Computed values

## cuprite (Cu2O), O monovacancy next to substitutional N on the O site, charge state 0, Cs symmetry, close to C2v
PBEsol at r²SCAN's lattice results
mean distance from N to 4 Cu neighbours (for the defect's N): 1.804 Å